Calculated properties

Crystal	Space group	System	Theory	Remark	Result
extra Ti atom in OSG (SiCOH) with a methyl group on every Si	-	net charge 0, mean of the cells	DD-PBE0 on r2SCAN geometries	not checked against measurements; the glass is a bond-switching model; a saddle is unconfirmed; an electronic state is unsure; a lower path may be missing	barrier to migrate 10 Å from its lowest site 4.29 eV
a single Rh adatom on Pt(111)	-	-	r2SCAN+rVV10	this method missed its lab check on barriers	hopping diffusion barrier in the easiest direction 0.165 eV
non-crystalline In-Zn oxide of metal composition In:Zn = 1:2	-	Zn atom (bonded to 4 O at 1.90 to 1.99 Å) (the lower in coupling of 2 such), no defects, quench #5	HSE06 on r2SCAN geometries	such values missed their lab check; a learned potential made the glass	quadrupole coupling C_Q of ⁶⁷Zn 13.5 MHz
pristine Ta(110)	-	ordered monolayer of the phosphonic acid C11H25O4P (R-PO(OH)2 → RPO3H* + ½ H2, R = 11-hydroxyundecyl), surface density 4.35 molecules per nm², 1 in each cell	rev-vdW-DF2	this kind of calculation missed its lab check; such changes were mostly too negative	change in work function on coating -2.50 eV
SiHI$_2$ adsorbed on the CO-precovered (8.6 nm⁻²), Ni/Si-terminated NiSi(111) surface	-	slab cell with a surface area of 1.16 nm²	rev-vdW-DF2	this method missed its lab check on clean surfaces; the layer rearranges into a higher form than its reference, and a lower one may exist	formation energy (against HI(g), SiH4(g) and H2(g)) -1.02 eV
the reaction CH3CH2OH* → CH2CH2OH* + H* on Mo(110) precovered with 2.3 acac per nm²	-	1.75 nm² cell, acac: acetylacetonate	harmonic transition-state theory on RPBE//rev-vdW-DF2	the layer has a lower arrangement that the search missed; any barrier to entering the layer is left out	log10 of the reaction probability per collision from the gas (300 °C, if the layer doesn't block it) -16.8
hexagonal gallium(III) nitride	-	($\mathrm{Li_{Ga}}$–$\mathrm{Li_{i}}$) defect complex, charge 0, spin 1/2, about Cs symmetry, nucleus: Ga with 4 N at 1.94 to 1.95 Å, 4.36 Å from the atom with the most spin, mean of 2 alike	hybrid DFT (HSE06)	the isotropic part lacks core polarization	isotropic ⁶⁹Ga hyperfine coupling a -10.3 MHz; axial ⁶⁹Ga hyperfine coupling b (A∥ = a + 2b) 1.01 MHz
second intermediate in the aqueous cleavage of the Si-O bond of Si(OH)2-O in the ring Si(OH)2O(SiH2O)4 (a cluster model of SiO2) by HF with HCl	-	3 further explicit waters, etchant at 1 mol/L, its parts already together, associative path; at this point: adduct	ωB97M-V/SMD//B3LYP-D4	-	Si-O Wiberg bond order (bond to the leaving group) 0.38; intrinsic atomic orbital charge on the central Si 1.93 e; intrinsic atomic orbital charge on the leaving O -0.85 e; Si-F Wiberg bond order (new bond) 0.53
magnesium and tantalum co-doped HfO$_2$, monoclinic P21/c polymorph, 3.12% and 6.25% of cation sites respectively	-	zero stress, one Hf$_{29}$Ta$_2$MgO$_{64}$ special quasirandom structure (SQS)	r2SCAN+rVV10	-	effective coordination number of Ta 6.7; mean bond length of Ta 2.045 Å; effective coordination number of Hf 6.7; mean bond length of Hf 2.123 Å; effective coordination number of Mg 6.3; mean bond length of Mg 2.152 Å
amorphous In-Ga-Zn oxide (In:Ga:Zn = 5:1:6)	-	H atom (of a hydroxyl; nearest O at 0.971 and 2.31 Å; its O has Zn at 1.99 Å (which has 4 O), Zn at 1.99 Å (4 O), In at 2.49 Å (4 O)) at interstitial H (charge -1; as a hydroxyl; nearest metals Zn at 2.4 Å, Zn at 2.4 Å, In at 2.6 Å, In at 2.7 Å and Ga at 3.1 Å)	HSE06 on r2SCAN geometries	such values missed their lab check, which had only other elements; a learned potential made the glass; it may ionize in a larger cell; metals trap two of the electrons, and in HSE06 such forms are almost never as stable as charge +1	quadrupole coupling C_Q of ²H 0.288 MHz; field-gradient asymmetry η 0.07
the gas-phase abstraction Ni(EtCp)2 + CH3 → Ni(cyclo[C(CHCH3)CHCHCHCH])(EtCp) + CH4	-	-	transition-state theory with Eckart tunneling on PW6B95-D3(BJ)//ωB97X-D3(BJ)	not checked against measurements; spin-contaminated; part of the path wasn't followed, so the barrier may be higher	log10 of the rate constant in cm³ molecule⁻¹ s⁻¹ (100 °C, high-pressure limit) -15.6; log10 of the rate constant in cm³ molecule⁻¹ s⁻¹ (200 °C, high-pressure limit) -15.2; log10 of the rate constant in cm³ molecule⁻¹ s⁻¹ (300 °C, high-pressure limit) -14.9; log10 of the rate constant in cm³ molecule⁻¹ s⁻¹ (400 °C, high-pressure limit) -14.6
uncoated MgO(100) substrate	-	ordered monolayer of the sulfonic acid C4H10O3S (R-SO3H → RSO3* + H*, R = butyl, H* on a surface anion), surface density 3.25 molecules per nm², 2 in each cell	rev-vdW-DF2	-	number of gauche bonds in the tails 0 per cell; mean number of bonds to the surface 2 per molecule; mean bond length from the molecule's O to the surface's Mg 2.09 Å
hexagonal La2O3	P-3m1	Ge on La's site, net spin 1 μB at charge 0 and 0 μB at charge -1, in a metastable form at charge -1	r2SCAN + one-dimensional multiphonon theory with HSE06 coupling	one charge is never the lowest (negative U); the host also self-traps holes; other routes probably dominate; such values missed their lab check badly, and real capture can be far faster	direct multiphonon capture cross-section at 300 K (hole capture at charge -1) 1e-14 cm²
tetragonal rutile stannic oxide	-	($\mathrm{Ga_{Sn}}$–$\mathrm{Nb_{Sn}}$) defect complex, global-minimum configuration found for each charge state	HSEsol	the supercell may bias an open shell's anisotropy; not checked against measurements	lowest principal value of the elastic dipole (positive if it expands the crystal) (charge +1, Fermi level at the valence band top) -14.2 eV; middle principal value of the elastic dipole (positive if it expands the crystal) (charge +1, Fermi level at the valence band top) -10.2 eV; highest principal value of the elastic dipole (positive if it expands the crystal) (charge +1, Fermi level at the valence band top) 1.1 eV
pristine W(110)	-	Si atom (bonded to 2 H and 2 I, and to 4 W of the surface) of intact adsorbed SiH2I2, θ = 0.88 nm⁻²	RPBE ΔSCF on r2SCAN+rVV10 geometries	its lab check passed, but had no case like this; at best metastable, as a reacted form is lower	core-level Si 2p3/2 binding energy (from the Fermi level, calibrated to one measured line) 100.30 eV
beta-Si3N4	P63/m	C on Si's site next to Hf on Si's site, charge -3, spin 1/2, about C1 symmetry, nucleus: N with 1 C at 1.42 Å and 2 Si at 1.70 to 1.72 Å, 1.42 Å from the atom with the most spin	r2SCAN on HSE06 geometries	in a test radical the isotropic part was over 25% off the all-electron value	isotropic ¹⁴N hyperfine coupling a 7.38 MHz; axial ¹⁴N hyperfine coupling b (A∥ = a + 2b) 2.19 MHz